HNMe2 adsorbed on Si(111), with one F on each top Si atom, not dissociated, surface concentration 0.87E14 cm-2; ωB97M-V//r2SCAN+rVV10 (remark: not checked against measurements; an idealized termination); adsorption energy (negative if bound): -0.68 eV
fluorinated monoclinic HfO2(-111) surface at a F coverage of 18.3 nm⁻², reaction Hf(NMe2)2* + 2 F* → Hf vacancy + HfF2(NMe2)2(g) at a top Hf atom (originally bonded to 6 F; already out on the surface, 6.3 Å from its lattice site), after surface restructuring, in a cell of 1.31 nm²; ωB97M-V//r2SCAN+rVV10 (remark: not checked against measurements; includes a rearrangement of the surface; the surface has many rebuilt forms, and lower ones may exist; the surface is metastable, as it has a lower form); desorption energy (E_des) of the etch product: 3.11 eV
gaseous Si(NMe2)(OMe)3, name: (dimethylamino)trimethoxysilane; G0W0@ωB97X-D3(BJ)//ωB97X-D3(BJ); binding energy of occupied level 1 counted down from the HOMO, degenerate levels counted once: 8.8 eV; binding energy of occupied level 2 counted down from the HOMO, degenerate levels counted once: 10.8 eV; binding energy of occupied level 3 counted down from the HOMO, degenerate levels counted once: 11.2 eV; binding energy of occupied level 4 counted down from the HOMO, degenerate levels counted once: 11.5 eV; binding energy of occupied level 5 counted down from the HOMO, degenerate levels counted once: 11.8 eV; binding energy of occupied level 6 counted down from the HOMO, degenerate levels counted once: 12.1 eV
beta-Si3N4 [P63/m], C on Si's site next to Ge on Si's site, in its lowest form at each charge; DD-r2SCAN (remark: its two charges lie on unlike sites or axes; not checked against measurements); (−/0) thermodynamic transition level above the valence band edge: 4.65 eV; ∂(ε(0/-1) − E_VBM)/∂P: 45 meV/GPa; pressure derivative of the (0/-1) level depth below the conduction-band minimum: -31 meV/GPa
Ni2Si [Pnma], B migration by the interstitial mechanism, in the slowest direction, along [100]; r2SCAN+rVV10 + harmonic transition-state theory on rescaled r2SCAN geometries and vibrations (remark: not checked against measurements; most of the impurity would be trapped at vacancies, so a measured diffusivity would be lower; reaching this path from the most stable site may cost more); common logarithm of the diffusion constant in m² s⁻¹ at 100 °C: -20.0; common logarithm of the diffusion constant in m² s⁻¹ at 400 °C: -13.8; common logarithm of the diffusion constant in m² s⁻¹ at 800 °C: -10.9; effective activation energy of diffusivity, −k_B d(ln D)/d(1/T), at 400 °C: 1.03 eV; log10 of the diffusion pre-exponential factor D_0 (m²/s) at 400 °C: -6.0
bare tetragonal SrTiO3(001), TiO2-ended, ordered monolayer of the carboxylic acid C11H5F17O2 (R-COOH → RCOO* + H*, R = 1H,1H,2H,2H-perfluorodecyl, H* on a surface anion), 1.65 molecules/nm², 1 per cell; r2SCAN+rVV10 on rev-vdW-DF2 geometries (remark: this kind of calculation missed its lab check; such changes were mostly too negative); work function change upon coating (vacuum level shift, no band bending): -0.63 eV
W(001)/o-Hf0.5Zr0.5O2/W(001) heterostructure with excess O at an areal density of 6.0 nm⁻², W atom (bonded to 1 N at 1.90 Å, 1 O at 1.94 Å and 5 W at 2.61 to 3.27 Å; bonded to the added N; in the electrode's outer plane that the polarization points towards) at interstitial N (in the electrode's outer plane that the polarization points towards) in a stack; r²SCAN (remark: one small model of the interface; the stack has a lower, rebuilt form; atoms move off their sites); q_Bader(W) in the ground state: 0.99 e
amorphous In-Ga-Zn oxide (In:Ga:Zn = 2:1:1), O atom (neighbours Zn at 1.98 Å (which has 4 O), In at 2.11 Å (6 O), In at 2.18 Å (6 O), In at 2.19 Å (5 O); 2.28 Å from the defect) at an O vacancy (charge +2; the missing O was bonded to 3 In and 1 Zn; nearest metals In at 2.2 Å, In at 2.4 Å, In at 2.4 Å, Zn at 2.9 Å and Ga at 3.5 Å); HSE06 on r2SCAN geometries (remark: such values missed their lab check; a learned potential made the glass; includes a lasting rearrangement of the glass; the sign means little, as η is near 1); C_Q (e²qQ/h) of ¹⁷O: 1.43 MHz; asymmetry parameter η of the electric field gradient tensor: 0.90
GaN(10-10), with one F on each top Ga and one H on each top N, etch step *GaF + *NH + HCl(g) → *GaF-Cl + *NH-H (HCl splitting its H-Cl bond over GaF and NH), 0.99 nm² cell; r2SCAN+rVV10 (remark: charges from the smooth valence density); Bader charge of the reacting Ga atom at the transition state: 1.76 e; Bader charge of the reacting N atom at the transition state: -1.57 e; Bader charge of the reacting Cl atom at the transition state: -0.54 e; Bader charge of the reacting H atom at the transition state: 0.45 e
the gas-phase ligand exchange Pt(CH2CHCH2)2 + AlH3 → PtH(CH2CHCH2) + AlH2(CH2CHCH2); PW6B95-D3(BJ)//ωB97X-D3(BJ) (remark: not checked against measurements; a lower saddle may exist); H(TS) − ΣH(isolated starting reactants) at 298 K for step 1 of 2 on the singlet path: -53.4 kJ/mol
Ga dangling bond (backed by three As) with added OH near the interface of Al2O3 on In0.5Ga0.5As(110), 1.1 Å into the In0.5Ga0.5As from interface 1, its upper (110) face against Al2O3; r²SCAN (remark: one site in one model; the passivant also bonds to other atoms; this method missed its lab check); equilibrium O-H bond length, charge state 0: 0.969 Å; harmonic O-H bond-stretching frequency, q = 0: 3646 cm-1; anharmonic O-H stretch wavenumber, charge state 0: 3425 cm-1; harmonic O–deuterium stretch wavenumber, q = 0: 2654 cm-1; anharmonic O-D stretch wavenumber at charge state 0: 2538 cm-1
the reaction TiCp2* → Ti(Cp)* + (Cp)* on Si-terminated TiSi(210) (axes b < c < a); optB88-vdW//rev-vdW-DF2 (remark: the same calculation in rev-vdW-DF2 missed its lab check; the surface itself rearranges; DFT didn't follow the whole path); forward activation barrier from the adsorbed reactant: 0.68 eV